Simulation summary

1. TaW3S5Se3 [Cm]: rVV10 DOS within ~0.4 eV of EF 0.296 states/eV per atom